At the DFT (PBE) level, Hf2ZrTiN4 in Cmmm (+1.8% shear strain between [001] and [010]) shows an electronic DOS in a window of about ±0.2 eV centered on the Fermi energy of 0.370 states/eV per atom, a strain energy of 1.505 meV atom⁻¹ and a shear stress σ$_s$ of 2.359 GPa. According to DFT (PBE), orthorhombic IrMoO$_5$ in Amm2, orthorhombic (+0.8% biaxial strain in the (001) plane) has an electronic DOS in a window of about ±0.2 eV centered on the Fermi energy of 0.287 states/eV per atom, a strain energy of 2.812 meV atom⁻¹ and a mean in-plane normal stress in the tension-positive convention of 4.100 GPa.